DFT results

Within r2SCAN+rVV10, I4/mcm Mo5Si3(101) on P42/mnm MoO2(100) is found to have a W_sep of 2.79 J m⁻², a minimum interfacial distance of 1.86 Å and a CPD of -1.97 eV. Within r2SCAN meta-GGA, HfGe2 on 6H-SiC(0001) is found to have a specific interface energy γ_i of 1.50 J m⁻². Within r2SCAN with hybrid band edges, amorphous Nb₀.₅Si₀.₅O₁.₉₃N₀.₂₁ on top of gallium nitride (remark: a learned potential made the glass) is found to have a barrier height for holes going from the semiconductor to the insulator of 0.702 eV. the copper monotelluride (001)/barium triselenide (100) interface was studied in r2SCAN+rVV10, where its minimum interfacial distance equals 3.24 Å and its interface dipole equals -0.21 eV.